Formula, System, Theory, Remark, Quadrupole coupling C_Q of ¹⁷O [MHz], Field-gradient asymmetry η
amorphous InGaZnO4 of low density (5.24 g/cm³), "O atom (bonded to 2 In and 2 Zn; 3.10 Å from the defect) at interstitial H (charge -1; as H on metal; nearest metals In at 1.8 Å, In at 1.9 Å, Zn at 2.8 Å, Zn at 3.0 Å and Zn at 3.3 Å)", DFT-r2SCAN, such values missed their lab check; a learned potential made the glass; usually not the lowest form at this charge; includes a lasting rearrangement of the glass, -3.12, 0.47